DFT-PBE gives monoclinic ordered Sc₀.₄In₀.₂Al₀.₂Ga₀.₂N (Cm) (+3% biaxial strain in the (001) plane) a maximum first-shell bond length around gallium of 2.193 angstrom and a strain along the (001) plane normal of -2.411 %.

DFT-PBEsol predicts that ScGaInAlO6 (Cm) (+0.8% uniaxial strain along [010]) has a maximum first-shell bond length around gallium of 1.856 angstrom and a mean lateral strain ε_lat of -0.246 %.

DFT-PBEsol predicts that orthorhombic Ga₄Al₂P₅As (Pmm2) has a maximum first-shell bond length around gallium of 2.424 angstrom.

DFT-PBEsol gives monoclinic ordered Ga₀.₅Al₀.₅N (Cm) (+0.5% uniaxial strain along [010]) a maximum first-shell bond length around gallium of 1.963 angstrom and a mean lateral strain ε_lat of -0.124 %.

DFT-PBEsol predicts that In3GaSb2P2 (Cmm2) (at 4 GPa) has a maximum first-shell bond length around gallium of 2.579 angstrom and a ΔV/V of -6.091 %.

DFT-PBEsol predicts that monoclinic ordered In₀.₅Ga₀.₅P (Cm) (at 1 GPa) has a maximum first-shell bond length around gallium of 2.377 angstrom and a ΔV/V of -1.282 %.

DFT-PBE predicts that monoclinic Ga₂Al₂As₃Bi (Pm) (+3% biaxial strain in the (001) plane) has a maximum first-shell bond length around gallium of 2.737 angstrom and a strain along the (001) plane normal of -1.381 %.

DFT-PBEsol gives monoclinic Ga₂Al₂GeO₈ (C2/m) (-1% uniaxial strain along [001]) a maximum first-shell bond length around gallium of 1.876 angstrom and a mean lateral strain ε_lat of 0.366 %.

DFT-PBE gives orthorhombic ordered GaSb₀.₅As₀.₅ (Pmm2) (+1% biaxial strain in the (001) plane) a maximum first-shell bond length around gallium of 2.706 angstrom and a strain along the (001) plane normal of -0.876 %.

DFT-PBE predicts that orthorhombic Co₄GaGe₃ (Pmc2₁) (at 1.5 GPa) has a maximum first-shell bond length around gallium of 2.960 angstrom and a ΔV/V of -1.024 %.

DFT-PBE predicts that monoclinic InGa₂Al₃N₆ (Cm) (+1.2% biaxial strain in the (010) plane) has a maximum first-shell bond length around gallium of 2.064 angstrom and a strain along the (010) plane normal of -0.695 %.

DFT-PBE predicts that orthorhombic ordered In₀.₅Ga₀.₅As₀.₅Sb₀.₅ (Pmm2) (+1.2% biaxial strain in the (001) plane) has a maximum first-shell bond length around gallium of 2.691 angstrom and a strain along the (001) plane normal of -1.138 %.

DFT-r2SCAN gives monoclinic ordered CuIn₀.₅Ga₀.₅O₂ (C2/m) (+2% uniaxial strain along [001]) a maximum first-shell bond length around gallium of 2.030 angstrom and a mean lateral strain ε_lat of -0.488 %.

DFT-r2SCAN predicts that monoclinic Ga₅AlAs₆ (Cm) (+0.5% biaxial strain in the (001) plane) has a maximum first-shell bond length around gallium of 2.471 angstrom and a strain along the (001) plane normal of -0.344 %.

DFT-PBEsol predicts that orthorhombic GaAl₂As₃ (Imm2) (-2.4% uniaxial strain along [100]) has a maximum first-shell bond length around gallium of 2.464 angstrom and a mean lateral strain ε_lat of 0.601 %.

DFT-PBEsol gives InGa4AlN6 (Cm) (-2% biaxial strain in the (010) plane) a maximum first-shell bond length around gallium of 1.978 angstrom and a strain along the (010) plane normal of 1.504 %.

DFT-PBEsol predicts that monoclinic Sc₃InGa₂N₆ (Cm) (-0.75% biaxial strain in the (001) plane) has a maximum first-shell bond length around gallium of 2.203 angstrom and a strain along the (001) plane normal of 0.786 %.

DFT-PBEsol predicts that monoclinic ordered In₀.₅Ga₁.₅O₃ (Cm) (-0.5% biaxial strain in the (010) plane) has a maximum first-shell bond length around gallium of 2.151 angstrom and a strain along the (010) plane normal of 0.154 %.

DFT-PBEsol predicts that orthorhombic Fe₂Ga (Cmmm) (at 9 GPa) has a maximum first-shell bond length around gallium of 2.611 angstrom and a ΔV/V of -4.655 %.

DFT-PBE gives monoclinic InGa₃Al₂N₆ (Cm) (-2% biaxial strain in the (001) plane) a maximum first-shell bond length around gallium of 2.008 angstrom and a strain along the (001) plane normal of 1.489 %.

r2SCAN+D3(BJ) predicts that orthorhombic CdGa₂As₂ (Cmmm) has a maximum first-shell bond length around gallium of 2.840 angstrom.

DFT-PBE predicts that orthorhombic Ag₅CuGaSn (Pmm2) (+0.75% uniaxial strain along [100]) has a maximum first-shell bond length around gallium of 2.978 angstrom and a mean lateral strain ε_lat of -0.264 %.

DFT-r2SCAN predicts that orthorhombic ordered In₀.₅Ga₀.₅S₀.₅Te₀.₅ (Fmmm) (at 2 GPa) (remark: doubtful: the k-mesh, or the interpolation on it, may be too coarse) has a maximum first-shell bond length around gallium of 3.894 angstrom and a ΔV/V of -6.505 %.

DFT-r2SCAN gives orthorhombic Ca₅Ga₂As₆ (Pbam) (at 2 GPa) a maximum first-shell bond length around gallium of 2.660 angstrom and a ΔV/V of -3.401 %.

DFT-PBEsol gives orthorhombic GaAlNP (Pmm2) (-1% biaxial strain in the (001) plane) a maximum first-shell bond length around gallium of 2.266 angstrom and a strain along the (001) plane normal of 1.137 %.

DFT-PBEsol predicts that monoclinic ordered Ga₀.₇₅Al₀.₂₅P₀.₇₅As₀.₂₅ (Cm) (+1.5% uniaxial strain along [010]) has a maximum first-shell bond length around gallium of 2.444 angstrom and a mean lateral strain ε_lat of -0.361 %.

DFT-PBE gives orthorhombic Ga₂AlAs₃ (Imm2) (+0.8% uniaxial strain along [010]) a maximum first-shell bond length around gallium of 2.498 angstrom and a mean lateral strain ε_lat of -0.181 %.

DFT-PBEsol predicts that Ga3AlO6 (Cm) (+2% uniaxial strain along [010]) has a maximum first-shell bond length around gallium of 2.092 angstrom and a mean lateral strain ε_lat of -0.501 %.

DFT-PBE gives Zn2CdGa2GeO8 (Cm) (-1.5% uniaxial strain along [010]) a maximum first-shell bond length around gallium of 2.088 angstrom and a mean lateral strain ε_lat of 0.476 %.

PBE+D3(BJ) gives orthorhombic Ga₂B₂N₃P (Pmm2) a maximum first-shell bond length around gallium of 1.981 angstrom.

PBE+D3(BJ) predicts that GaNbS4 (P2/m) (-0.5% biaxial strain in the (100) plane) has a maximum first-shell bond length around gallium of 2.639 angstrom and a strain along the (100) plane normal of 0.255 %.

DFT-PBE predicts that ScGaO3 (Pnma) (-1.5% uniaxial strain along [001]) has a maximum first-shell bond length around gallium of 2.079 angstrom and a mean lateral strain ε_lat of 0.523 %.